Ta3NbV2C6 (space group P3m1), neutral C vacancy (site 6 of 6), 48-atom cell / rev-vdW-DF2 / D(E) averaged from about 0.4 eV below to about 0.4 eV above E_F 0.398 states/eV per atom
Hf2Co2Au(101) (space group P4/mbm, tetragonal), 10.2 Å film / HISS (remark: doubtful: it includes the strain energy of another functional's geometry) / surface energy per unit area 2.32 J/m^2
Ca2Ru2O7 (space group I41/amd, tetragonal), Cl incorporated on the O sublattice (ClO) (next to 4 Ca), 1 in 28 / r²SCAN / D(E) averaged from about 0.4 eV below to about 0.4 eV above E_F 0.531 states/eV per atom
hafnium oxide(101) (space group P42/nmc, tetragonal), 14.6 Å film / r²SCAN / electron affinity (EA) 2.26 eV; vs measured: HfO2 (phase not stated): electron affinity = 2.7 eV